1. amorphous lanthanum silicon oxynitride (Si/(La+Si) = 0.49, N/(N+O) = 0.33): r2SCAN meta-GGA (remark: a learned potential made the glass) formation energy -2.685 eV atom⁻¹
2. amorphous silicon boron oxynitride (B/(Si+B) = 0.3, N/(N+O) = 0.52): r2SCAN with HSE06's shift (remark: a learned potential made the glass) theoretical E_Tauc 4.76 eV, n at 633 nm 1.733
3. amorphous hafnium aluminum oxynitride (Al/(Hf+Al) = 0.25, N/(N+O) = 0.25): r2SCAN+rVV10 (remark: a learned potential made the glass) density ρ 8.640 g/cm³, Young modulus 170 GPa, cation coordination number (mean) 5.71, avg. bond length 2.065 Å, formation energy -3.08 eV atom⁻¹
4. amorphous Zn₀.₆₈Sn₀.₂₅In₀.₀₇Ox: r2SCAN meta-GGA (remark: a learned potential made the glass) static dielectric constant ε_0 14.4
5. amorphous Ta₀.₆₉Ti₀.₁₇W₀.₀₈Bi₀.₀₆O₂.₄: r2SCAN meta-GGA (remark: a learned potential made the glass) static dielectric constant ε_0 22.6
6. amorphous hafnium zirconium oxynitride (Zr/(Hf+Zr) = 0.06, N/(N+O) = 0.47): r2SCAN meta-GGA (remark: a learned potential made the glass) static dielectric constant ε_0 25.9
7. amorphous Zr₀.₇₂Ti₀.₁₈N₀.₁: r2SCAN meta-GGA (remark: a learned potential made the glass) density ρ 6.149 g/cm³, formation energy -0.250 eV atom⁻¹
8. Fe₀.₅₁Co₀.₂₈B₀.₂₁ glass: r2SCAN meta-GGA (remark: a learned potential made the glass) density ρ 7.663 g/cm³, average coordination number 12.3, avg. bond length 2.445 Å, formation energy 0.00225 eV atom⁻¹